Crystal; Space group; Method; Remark; Largest atomic moment [μB]; Magnetisation [T]
cubic Mg₂₆MnO₂₇; Fm-3m; DFT (r2SCAN); the magnetic order is undecided; 4.16; 0.12